{"formula": "hexagonal Sc3In", "case": "(10-11) slab, terminated by 2 Sc over ScIn", "xc": "r²SCAN", "outer atoms move out from slab middle (Sc) [Å]": -0.13}
{"formula": "Ca4PtO6", "sg": "R-3c, rhombohedral", "case": "(11-20) slab, terminated by Ca2O2 over Ca", "xc": "r²SCAN", "outer atoms move out from slab middle (O) [Å]": -0.03, "outer atoms move out from slab middle (Ca) [Å]": -0.25}
{"formula": "double perovskite Ca2CrTaO6", "case": "(10-1) slab, terminated by 2 O over O", "xc": "r²SCAN+U", "outer atoms move out from slab middle (O) [Å]": -0.22}
{"formula": "BiScO4", "sg": "P2/c", "case": "(010) surface, ending in 2 O over Sc", "xc": "r²SCAN", "outer atoms move out from slab middle (O) [Å]": -0.01}
{"formula": "C12H8Ag2N4", "sg": "C2/c", "case": "(100) surface, ending in half a plane of Ag over N", "xc": "r²SCAN+rVV10", "outer atoms move out from slab middle (Ag) [Å]": -1.01}
{"formula": "CoAs2", "sg": "P21/c", "case": "(100) surface, ending in As over Co", "xc": "r²SCAN", "outer atoms move out from slab middle (As) [Å]": -0.19}
{"formula": "MgZrNi2Bi2", "sg": "I-42d", "case": "(110) surface, ending in MgZrNi2Bi2 over MgZrNi2Bi2", "xc": "r²SCAN", "outer atoms move out from slab middle (Mg) [Å]": -0.11, "outer atoms move out from slab middle (Zr) [Å]": -0.14, "outer atoms move out from slab middle (Bi) [Å]": 0.21}
{"formula": "NdOCl", "sg": "P4/nmm", "case": "(001) surface, ending in Cl over Nd", "xc": "r²SCAN", "outer atoms move out from slab middle (Cl) [Å]": 0.07}
{"formula": "ordered Sr0.2Ca0.8Se", "sg": "C2/m, monoclinic", "case": "(010) slab, terminated by SrCa4Se5 over SrCa4Se5", "xc": "r²SCAN+rVV10", "outer atoms move out from slab middle (Ca) [Å]": -0.25, "outer atoms move out from slab middle (Se) [Å]": 0.01, "outer atoms move out from slab middle (Sr) [Å]": 0.00}
{"formula": "Ti3CuO", "sg": "Cmcm, orthorhombic", "case": "(130) slab, terminated by Cu over 3 Ti", "xc": "r²SCAN", "outer atoms move out from slab middle (Cu) [Å]": -0.16}
{"formula": "AgIrSbO6", "sg": "P-31c, trigonal", "case": "(0001) slab, terminated by a half layer of Ag over 3 O", "xc": "r²SCAN", "outer atoms move out from slab middle (Ag) [Å]": -0.44}
{"formula": "K2Cu(CO3)2", "sg": "Fdd2, orthorhombic", "case": "(100) slab, terminated by O over KCO, O and Cu", "xc": "r²SCAN", "outer atoms move out from slab middle (O) [Å]": 0.00}
{"formula": "Sc5In2Te2", "sg": "Cmce, orthorhombic", "case": "(001) slab, terminated by 2 Sc over In", "xc": "r²SCAN", "outer atoms move out from slab middle (Sc) [Å]": -0.29}
{"formula": "ordered Mg0.25Hg0.25Zn0.5Se", "sg": "I-42m, tetragonal", "case": "(001) slab, terminated by a half layer of Zn over 2 Se", "xc": "r²SCAN+rVV10", "outer atoms move out from slab middle (Zn) [Å]": -1.22}
{"formula": "MoSn2", "sg": "P6222", "case": "(10-11) surface, ending in Sn over Sn and MoSn", "xc": "r²SCAN", "outer atoms move out from slab middle (Sn) [Å]": -0.16}
{"formula": "Ca3AlSb3", "sg": "Pnma, orthorhombic", "case": "(101) slab, terminated by a half layer of Ca2Sb2 over Ca", "xc": "r²SCAN+rVV10", "outer atoms move out from slab middle (Ca) [Å]": 0.01, "outer atoms move out from slab middle (Sb) [Å]": -0.05}